crystal, symmetry, method, mean electron mass [m_e]
InSc₃Se₆, "R3, No. 146", r2SCAN, 0.79